Calculated properties

Formula & Space group & Case & Method & Result \\
\hline
tetragonal hafnium niobium carbide Hf₄NbC₄ & I4/m, #87 & biaxially strained by -3% in the (001) plane, cell otherwise fixed & TPSS & density of states within about 0.2 eV of the Fermi energy 0.448 states/eV per atom \\
cubic potassium tantalum bromide K₂TaBr₆ & Fm-3m, #225 & biaxial ε_∥ = +0.75%, (001) plane & PBEsol & density of states within about 0.2 eV of the Fermi energy 0.881 states/eV per atom; E_strain 0.210 meV per atom; avg. in-plane stress (+ = tension) 0.148 GPa \\
double perovskite SmNaCs₂Cl₆ & - & at p = 4 GPa & PBEsol & density of states within about 0.2 eV of the Fermi energy 1.083 states/eV per atom; DOS spin polarization near E_F 100 %; highest spin moment of any atom 5.027 Bohr magnetons \\
K2MgCoH6 & P-3m1 & at 7.5 GPa & r2SCAN & density of states within about 0.2 eV of the Fermi energy 0.287 states/eV per atom \\
hexagonal lanthanum nickel aluminum germanide La₃NiAl₃Ge₂ & P-62m, #189 & - & LDA & density of states within about 0.2 eV of the Fermi energy 0.549 states/eV per atom \\
monoclinic intermetallic Mn₂Pd₃Ni & C2/m, #12 & -2.4% strain applied along the [010] axis & PBEsol & density of states within about 0.2 eV of the Fermi energy 0.730 states/eV per atom; DOS spin polarization near E_F -11.13 %; highest spin moment of any atom 3.702 Bohr magnetons; E_strain 2.978 meV per atom; uniaxial stress (tension positive) -2.739 GPa \\
rhombohedral barium hafnium phosphide BaHfP₂ & R-3m, #166 & - & SCAN+rVV10 & density of states within about 0.2 eV of the Fermi energy 0.143 states/eV per atom \\
Zr2V2SiGe & I4mm & - & SCAN & density of states within about 0.2 eV of the Fermi energy 0.515 states/eV per atom \\